Simulation summary

PBEsol gives the (11-20) surface of Mn2FeCo [R3m] (7.3 Å film) (remark: doubtful) a largest atomic spin magnetic moment of 3.366 Bohr magnetons. vdW-DF2 gives W-site Pd (Pd(W)) (site 1 of 2) in gamma-WO3 (substitution level 1/8) (remark: doubtful: it includes the strain energy of another functional's geometry) a substitutional energy of 11.58 eV. HSE06 predicts that Se-site P (P(Se)) in a sheet of Sn3S4Se2 (25% P substitution) has a work function Φ of 6.54 eV. r²SCAN gives MgPb2SSe2 [Imm2] an enthalpy of formation of -0.91 eV/atom. r²SCAN predicts that Ta substituting for Hf in HfZr3WC5 [R3m] (1 in 4) has an a-axis lattice constant of 3.265 Å, a lattice parameter c of 39.88 Å, a doped-site bond distance d_avg, averaged over the 6 nearest neighbours of 2.254 Å and a relative change in mean atomic volume of -0.282 %. HSE06 predicts that Sb-site Sn (Sn(Sb)) (next to 1 Al and 3 In) in ordered In0.5Al0.5As0.5Sb0.5 [R3m] (substitution level 1/8) has a calculated ε(lowest unoccupied) − ε(highest occupied) of 0.000 eV. PET-OMat-S (machine-learned potential) gives a neutral Pd monovacancy (V(Pd)) in Pd2AuSn [P4/mmm] (supercell size: 32 atoms, reference: pure elements) a defect formation energy of 0.78 eV. r2SCAN+D3(BJ)-ATM predicts that a sheet of 2H-VSe2 [P63/mmc] (3 layers) has a CBM depth below vacuum of 5.30 eV. LDA predicts that the (11-20) facet of Ba3Au [R-3m] (13.8 Å slab) has a surface energy per unit area of 0.67 J/m2. r²SCAN gives Si substituting for C (site 3 of 3) in Ti4Cr2C3N3 [P3m1] (1 in 12) a N(E) within ~0.4 eV of EF of 0.243 states/eV per atom, a spin polarisation near the Fermi level of -19.56 %, a net spin magnetization integrated over the cell of 14.42 Bohr magnetons and a largest atomic spin magnetic moment of 2.736 Bohr magnetons. rev-vdW-DF2 gives ZrSHCl [R3m] an average volume per atom of 16.8 Å³/atom. HISS gives Pb2O3 [P21/c] a calculated electronic band gap of 2.39 eV.